Simulation summary

We ran transition-state theory on HSE06-D3(BJ)//r2SCAN+rVV10 on bis(diethylamino)silane adsorbed on methylated amorphous SiO₂ with 2.8 Si-CH₃/nm² and 1.4 OH/nm² (model of SiOCH) (simulation cell cross-section 1.45 nm²) (remark: not checked against measurements; one patch of a glass that a learned potential made; the slab may have a lower form) and found that its Ea(molecular desorption, 250 °C) in the Arrhenius rate law is 0.99 eV, its decadic logarithm of the molecular desorption rate constant in s⁻¹ at 150 °C is 7.7, its decadic logarithm of the molecular desorption rate constant in s⁻¹ at 250 °C is 9.9, its decadic logarithm of the molecular desorption rate constant in s⁻¹ at 350 °C is 11.5 and its decadic logarithm of the molecular desorption rate constant in s⁻¹ at 450 °C is 12.5.